At the r2SCAN meta-GGA level, P in place of Si at the interface of TiN(111) on Si(111) (0.65×10¹⁴ per cm²) (remark: the reference site may not be converged; an idealized interface; this method failed its lab check) shows a segregation energy (from the interior of Si) of -0.89 eV.

According to r2SCAN meta-GGA, S in place of Ge or Si at the interface of NiSi0.5Ge0.5(10-1) on Si0.5Ge0.5(111) (0.94×10¹⁴ per cm²) (remark: another sort of site lies lower; an idealized interface; this method failed its lab check) has a segregation energy (from the interior of Si0.5Ge0.5) of -2.97 eV, a segregation energy (from the interior of NiSi0.5Ge0.5) of -1.81 eV and a shift of the electron barrier (doped less clean) of -0.06 eV.